Computed values

- hexagonal GaN, pair made of a Fe-on-Ga substitution and a Li-on-Ga substitution, charge 0, spin 5/2, about C1 symmetry, nucleus: Li with 4 N at 1.93 to 2.30 Å, part of the defect, 3.17 Å from the atom with the most spin: HSE06 (remark: the ground state is unsure; may be spin-contaminated) smallest-magnitude principal component of the ⁷Li HFC tensor -0.07 MHz, ⁷Li principal hyperfine coupling constant of intermediate magnitude 0.60 MHz, largest-magnitude principal value of the ⁷Li hyperfine tensor -1.97 MHz